Task: estimate the BLYP+U result for substitutional Na on the Ca site (Na_Ca) (site 1 of 2) in monoclinic calcium molybdenum oxide [C2/m] (1 out of 4).
Answer: net magnetic moment of the simulation cell (spin only) 1 μ_B and largest atomic spin magnetic moment 0.228 μ_B